{"compound": "rhombohedral barium titanium oxide", "method": "DFT (LDA)", "calculated bandgap [eV]": 2.40, "measured": "BaTiO3 (perovskite, P4mm): band gap = 3.3 eV (approximate)"}
{"compound": "ordered Al0.5In0.5Pt", "space_group": "Cmcm, orthorhombic", "system": "at the lattice parameters of MgPt2In", "method": "hybrid DFT (HSE06)", "calculated bandgap [eV]": 0.00}
{"compound": "TaMnPt2", "space_group": "Fmmm", "method": "PBEsol+DMFT", "calculated bandgap [eV]": 0.00}
{"compound": "AlIn2N4Sc", "space_group": "Amm2, orthorhombic", "system": "at a pressure of 15 GPa", "method": "WC", "calculated bandgap [eV]": 1.54}
{"compound": "Al6As2PSb3", "space_group": "P3m1, trigonal", "system": "biaxially strained by -0.75% in the (0001) plane", "method": "M05", "calculated bandgap [eV]": 1.62}
{"compound": "ordered ZnS0.25Se0.75", "space_group": "Pmmm, orthorhombic", "method": "DFT (PBEsol)", "calculated bandgap [eV]": 0.00}
{"compound": "ordered Na2Se0.75S0.25", "space_group": "Pm-3m, cubic", "method": "hybrid DFT (HSE06)", "calculated bandgap [eV]": 3.13}
{"compound": "Ag2GeMgSe4", "space_group": "I-4, tetragonal", "system": "uniaxial strain ∥ [100]: +1.6%", "method": "r2SCAN+D3(BJ)-ATM", "calculated bandgap [eV]": 1.01}
{"compound": "S3Se2TeTi3", "space_group": "P3m1, trigonal", "system": "at the lattice parameters of Mo3S3Se2Te", "method": "HSE03", "calculated bandgap [eV]": 0.00}
{"compound": "Hg2Se3TeZn2", "space_group": "Cm, monoclinic", "system": "at the lattice parameters of Cd2Zn2Se3Te", "method": "DFT (r2SCAN)", "calculated bandgap [eV]": 0.25}
{"compound": "AlN", "space_group": "F-43m", "system": "-1.5% uniaxial strain along [111]", "method": "hybrid DFT (HSE06)", "calculated bandgap [eV]": 4.54, "measured": "unstrained AlN (zinc blende, F-43m): band gap = 5.34 eV (indirect)"}
{"compound": "BaCuSrZn", "space_group": "R3m, rhombohedral", "method": "DFT (LDA)", "calculated bandgap [eV]": 0.00}
{"compound": "AuBrClINa4", "space_group": "P2/m, monoclinic", "method": "hybrid DFT (HSE06)", "calculated bandgap [eV]": 2.86}
{"compound": "AsIrSe", "space_group": "P213, cubic", "method": "hybrid DFT (HSE06)", "calculated bandgap [eV]": 2.18}
{"compound": "S3SbTl3", "space_group": "R3m, rhombohedral", "method": "PBE0", "calculated bandgap [eV]": 2.66, "measured": "band gap = 1.48 eV (direct)"}
{"compound": "Cd2Pb2SeTe3", "space_group": "P3m1, trigonal", "method": "sX-LDA", "calculated bandgap [eV]": 1.53}